Fe2Ni4GeSi (P4/mmm) ((001)-plane biaxial strain: +1%) was studied in PET-OMat-S (machine-learned potential), where its elastic strain energy equals 0.802 meV/atom and its mean in-plane stress (negative in compression) equals 1.117 GPa. Hf2Si3C5 (P3m1) ((11-20) biaxial strain, ε∥ = +3%, ε⊥ = 0) was studied in PET-OMAD-S+D3(BJ) (machine-learned potential), where its elastic strain energy equals 29.72 meV/atom and its mean in-plane stress (negative in compression) equals 12.18 GPa. V3PdCu3Mg (P4mm) (+2.4% biaxial strain in the (001) plane, other dimensions held) was studied in PBEsol, where its elastic strain energy equals 12.58 meV/atom and its mean in-plane stress (negative in compression) equals 6.295 GPa. Within PBE, YLuO3 (R3c) (+1.5% [11-20] uniaxial strain, lateral dimensions fixed) (remark: doubtful: it includes the strain energy of another functional's geometry) is found to have an elastic strain energy of -2.028 meV/atom. TiVO4 (Pc) ((010)-plane biaxial strain: +1.5%) was studied in PET-OMat-S (machine-learned potential), where its elastic strain energy equals 4.131 meV/atom and its mean in-plane stress (negative in compression) equals 4.126 GPa. Within PET-MAD-S 1.6 (machine-learned potential), BaFe2PAs (I4mm) ((110)-plane biaxial strain: +3%) is found to have an elastic strain energy of 17.25 meV/atom and a mean in-plane stress (negative in compression) of 4.849 GPa. WO3 (P-421m) (+2.4% biaxial strain in the (001) plane) was studied in PET-OMAD-S (machine-learned potential), where its elastic strain energy equals 6.770 meV/atom and its mean in-plane stress (negative in compression) equals 2.592 GPa. enargite-type copper thiophosphate (shear strain of +6.75% between the [100] and [001] directions) was studied in r2SCAN, where its elastic strain energy equals 8.590 meV/atom and its stress in shear equals 2.353 GPa. Within PBE+D3(BJ), W3MoS4Se4 (P3m1) ((0001)-plane biaxial strain: -2%) is found to have an elastic strain energy of 13.19 meV/atom and a mean in-plane stress (negative in compression) of -5.710 GPa. SiGe5N8 (Pm) (+2.4% [010] uniaxial strain, lateral dimensions fixed) was studied in PET-OMAD-S (machine-learned potential), where its elastic strain energy equals 8.718 meV/atom and its uniaxial stress (+ tensile, − compressive) equals 9.401 GPa. Within SevenNet-0 (machine-learned potential), Y2NiAlO6 (R-3) ((0001) biaxial strain, ε∥ = +2%, ε⊥ = 0) is found to have an elastic strain energy of 9.124 meV/atom and a mean in-plane stress (negative in compression) of 6.693 GPa. A two-dimensional crystal of MoSSe (biaxially strained in plane by +1%) was studied in GFN1-xTB (tight binding), where its elastic strain energy equals 1.994 meV/atom and its mean normal membrane stress (tension positive) equals 0.983 N/m. InGa2AlSb4 (Pmm2) (-1.5% uniaxial strain along [100]) was studied in PBEsol, where its elastic strain energy equals 1.575 meV/atom and its uniaxial stress (+ tensile, − compressive) equals -1.132 GPa. Zn2SnSiO6 (R3) ((0001)-plane biaxial strain: +2.4%) was studied in rigid-ion Morse (force field), where its elastic strain energy equals 14.84 meV/atom and its mean in-plane stress (negative in compression) equals 9.365 GPa. 51R-silicon carbide (uniaxial [0001] strain of -0.75%) was studied in MACE-MPA-0 (machine-learned potential), where its elastic strain energy equals 0.997 meV/atom and its uniaxial stress (+ tensile, − compressive) equals -4.064 GPa. Within vdW-DF-cx, SnGeO4 (Pmn21) ((010)-plane biaxial strain: +2%) is found to have an elastic strain energy of 5.366 meV/atom and a mean in-plane stress (negative in compression) of 4.123 GPa.